Simulation summary

compound; space group; case; theory; result
Nb3Au2; I4/mmm, #139; substitutional Li impurity at the Au site (LiAu), substituted fraction x = 1/10; BLYP; average DOS within approximately ±0.4 eV of the Fermi level 0.668 states/eV per atom
Sc2CuSi3; Fmmm, #69; substitutional Pt impurity at the Cu site (PtCu), substituted fraction x = 1/6; r²SCAN; average DOS within approximately ±0.4 eV of the Fermi level 0.347 states/eV per atom
FeIrGa; P-62m, #189; neutral Fe vacancy defect (VFe), 27-atom supercell; r²SCAN; "average DOS within approximately ±0.4 eV of the Fermi level 0.414 states/eV per atom; near-EF spin polarization -15.52 %; net spin magnetic moment per cell 27.43 Bohr magnetons; maximum local spin moment 3.266 Bohr magnetons"
Ga5N4As; R3m; -; HSE; average DOS within approximately ±0.4 eV of the Fermi level 0.073 states/eV per atom
VCoNi3Si7; Amm2; -; vdW-DF3-opt1; average DOS within approximately ±0.4 eV of the Fermi level 0.388 states/eV per atom
Mo7Ag; P4/mmm, #123; neutral Mo vacancy defect (VMo) (site 1 of 3), 32-atom supercell; r2SCAN+rVV10; average DOS within approximately ±0.4 eV of the Fermi level 0.782 states/eV per atom
MgSc2Zn; P4mm; neutral Zn vacancy, 32-atom cell; r²SCAN; average DOS within approximately ±0.4 eV of the Fermi level 0.972 states/eV per atom
Sc2HfNiCu2Al3; Cm, #8; neutral Ni-on-Cu antisite defect (NiCu), 27-atom supercell; HSE; average DOS within approximately ±0.4 eV of the Fermi level 0.394 states/eV per atom
A15 Nb3Al; -; substitutional Au impurity at the Nb site (AuNb), substituted fraction x = 1/24; r²SCAN; average DOS within approximately ±0.4 eV of the Fermi level 0.974 states/eV per atom
Mg9InSn2; P4/mmm; Tl substituting for In, 1 in 4; r²SCAN; average DOS within approximately ±0.4 eV of the Fermi level 0.360 states/eV per atom
Au3Ag8; C2/m, #12; -; r²SCAN; average DOS within approximately ±0.4 eV of the Fermi level 0.251 states/eV per atom
CuGa5O8; F-43m, #216; -; BEEF-vdW; "average DOS within approximately ±0.4 eV of the Fermi level 0.461 states/eV per atom; near-EF spin polarization -13.72 %; maximum local spin moment 0.103 Bohr magnetons"
TiPdGe; P31m; V substituting for Ti, 1 in 9; GGA-PBEsol; average DOS within approximately ±0.4 eV of the Fermi level 0.655 states/eV per atom
C15 ZrCo2; -; substitutional La impurity at the Zr site (LaZr), substituted fraction x = 1/8; r²SCAN; average DOS within approximately ±0.4 eV of the Fermi level 1.210 states/eV per atom
Sc15Mo3N16F2; P1, #1; distant pair; HISS; average DOS within approximately ±0.4 eV of the Fermi level 0.186 states/eV per atom
ScPtAg; P21/m; -; r2SCAN+D3(BJ)+SOC; average DOS within approximately ±0.4 eV of the Fermi level 0.469 states/eV per atom
Y8Hf8Zn15Cd; I4mm; -; GGA-PBEsol; average DOS within approximately ±0.4 eV of the Fermi level 0.723 states/eV per atom
Ca2Zn2In; P4/mbm; Sn substituting for In, 1 in 6; GGA-PBEsol; average DOS within approximately ±0.4 eV of the Fermi level 0.586 states/eV per atom
Pd3Sn2S2; I213, #199; neutral Sn self-interstitial (Sn_{i}), 28-atom supercell; HSE; average DOS within approximately ±0.4 eV of the Fermi level 0.285 states/eV per atom
SrMgNiGa; R3m, #160; substitutional Ba impurity at the Sr site (BaSr), substituted fraction x = 1/8; GGA-PBEsol; average DOS within approximately ±0.4 eV of the Fermi level 0.669 states/eV per atom
Ti6Ga2N; P4/mmm; -; GGA-PBEsol; average DOS within approximately ±0.4 eV of the Fermi level 1.061 states/eV per atom
Mg2LaInSi; I4mm, #107; substitutional Pb impurity at the Mg site (PbMg), substituted fraction x = 1/10; SG4; average DOS within approximately ±0.4 eV of the Fermi level 0.481 states/eV per atom
alpha-MoB2; P6/mmm; N substituting for B, 12.5% N; r2SCAN+rVV10; average DOS within approximately ±0.4 eV of the Fermi level 0.320 states/eV per atom
TiAl3-type Pd3In; I4/mmm, #139; substitutional Sb impurity at the Pd site (SbPd) (site 2 of 2), Sb doping level: 16.7%; GGA-PBEsol; average DOS within approximately ±0.4 eV of the Fermi level 0.399 states/eV per atom